[r2SCAN on r2SCAN+rVV10 geometries] amorphous Al2O3 with 7.2 F atoms/nm², Cl atom (bonded to Cl) of intact adsorbed Cl2, coverage 0.90 × 10¹⁴ cm⁻² (remark: one small patch, and a learned potential made the glass; the surface is metastable, as it has a lower form; less sure, as electrons probably drifted into a level that the hole pulls down): Bader charge on Cl in the core-hole state, including the charge of the hole = 0.47 e, ΔN_Bader of the adsorbate (core-hole state minus ground state, overestimates charge transfer) = 0.42